DFT results

Au4Ag5Sn3 in P3m1, on the lattice of Ni4Ag5Sn3 | GGA-PBEsol | average nearest-neighbour interatomic distance: 2.703 angstrom | average first-shell bond length around the Au site: 2.859 angstrom
Y2AlGaN4 in Pm, on the lattice of In2AlGaN4 | GGA-PBE | average nearest-neighbour interatomic distance: 1.976 angstrom | mean Y-site bond distance (CN = 4): 2.184 angstrom
ZnGeO2 in P4mm, on the lattice of PtGeO2 | rev-vdW-DF2 | average nearest-neighbour interatomic distance: 2.051 angstrom | mean Zn-site bond distance (CN = 4): 2.016 angstrom
Mo2SeTe3 in P3m1, +1.5% biaxial strain in the (0001) plane, other dimensions held | PBE+D3(BJ) | average nearest-neighbour interatomic distance: 2.668 angstrom | shortest Se–X distance (X in the first shell): 2.566 angstrom | longest Se–neighbour distance in the first coordination sphere: 2.566 angstrom
BaCaTi2O6 in P4/mmm, on the lattice of BaCaZr2O6 | GGA-PBE | average nearest-neighbour interatomic distance: 2.231 angstrom | mean Ti-site bond distance (CN = 6): 2.090 angstrom
Ge2SiN4 in Cc, +1.2% shear strain between [100] and [010] | GGA-PBE | average nearest-neighbour interatomic distance: 1.793 angstrom | shortest Si–X distance (X in the first shell): 1.753 angstrom | longest Si–neighbour distance in the first coordination sphere: 1.790 angstrom
Si4C3Ge in Pm, +2% biaxial strain in the (001) plane, other dimensions held | GGA-PBEsol | average nearest-neighbour interatomic distance: 1.974 angstrom | shortest Si–X distance (X in the first shell): 1.872 angstrom | longest Si–neighbour distance in the first coordination sphere: 2.309 angstrom
ZrSiS in P4/nmm, +2.4% biaxial strain in the (001) plane, other dimensions held | GGA-PBEsol | average nearest-neighbour interatomic distance: 2.643 angstrom | shortest Si–X distance (X in the first shell): 2.551 angstrom | longest Si–neighbour distance in the first coordination sphere: 2.827 angstrom